spinel MgAl2S4 was studied in PET-OMat, on slabs that it relaxed and DFT didn't, where its flatness of the Wulff polyhedron from surface slabs optimised solely by an ML potential equals 1 and its Wulff shape elongation (slabs relaxed with an MLIP only) equals 1.